DFT results

* Zr3NiCu2Al3 (space group P-62m, no. 189), (10-10)-oriented surface, 22.5 Å thin film: HISS (remark: doubtful: it includes the strain energy of another functional's geometry) E_surf 2.21 J/m²
* SnPtSe4 (space group C2/m, no. 12), 2D slab, 3 ML: rev-vdW-DF2 average electron effective mass 0.43 m_0